| Formula | Space group | Theory | Volume-normalised absorption cross-section of a small spherical particle in water over 400–700 nm [μm²/μm³] | Volume-normalised absorption cross-section of a small spherical particle in water over 700–1350 nm [μm²/μm³] |
|---|---|---|---|---|
| Ru2ScY | Fm-3m | DFT-r2SCAN | 17 | 9.0 |
| Ge2PdRhY | P4/nmm | DFT-r2SCAN | 20 | 5.5 |
| La4Al | I4/m | DFT-r2SCAN | 13 | 3.2 |
| Cu2Si2Tb | I4/mmm | DFT-r2SCAN | 15 | 6.5 |
| Au4In2K | I4/mcm | DFT-r2SCAN | 24 | 5.0 |
| AlBa3O9Sb2 | P-3m1 | DFT-r2SCAN | 4.9 | 18 |
| Ba3Mg2Sb4 | C2/m | r2SCAN+rVV10 | 6.6 | 0.99 |
| Mo2Nb2Ta3 | R-3m | DFT-r2SCAN | 12 | 4.5 |